DFT results

| formula | case | theory | remark | result |
|---|---|---|---|---|
| 5L MoS2 (AbA BaB AcA CbC BcB) | site order: bottom to top, uppercase = anion | LDA | not checked against measurements | V_2 − V_1 (mean electrostatic potential at each layer's atoms, layers numbered from the bottom) 13.7 mV; V_3 − V_2 (mean electrostatic potential at each layer's atoms, layers numbered from the bottom) -80.8 mV; V_4 − V_3 (mean electrostatic potential at each layer's atoms, layers numbered from the bottom) -83.5 mV; V_5 − V_4 (mean electrostatic potential at each layer's atoms, layers numbered from the bottom) -15.5 mV |
| a 4-layer stack of BN in Ab Bc Cb Ac stacking | sites lettered from the bottom, anions in capitals | rev-vdW-DF2 with spin-orbit coupling | not checked against measurements | V_2 − V_1 (mean electrostatic potential at each layer's atoms, layers numbered from the bottom) 160.6 mV; V_3 − V_2 (mean electrostatic potential at each layer's atoms, layers numbered from the bottom) 0.0 mV; V_4 − V_3 (mean electrostatic potential at each layer's atoms, layers numbered from the bottom) -160.6 mV |